Computed values

r2SCAN+rVV10 gives the band of the bend of OH bonded to Si (the highest in wavenumber of 3 such; one mode per cell) at the reacting site after the step O-H* + SiPh(OMe)3 → O-SiPh(OMe)2* + MeOH on α-cristobalite SiO2(101) with 4.9 single silanols per nm² (1.6 nm² cell) (remark: the product may have lower forms) a band composition (share of the assigned motion) of 79 %.